DFT results

Task: estimate the r2SCAN result for CsK3H3Br (Pmmm) (remark: doubtful: the cell and its end members may not have kept one structure).
Answer: ΔH_mix relative to Cs4H3Br (Pmmm) and K4H3Br (Pmmm) 8.023 meV atom⁻¹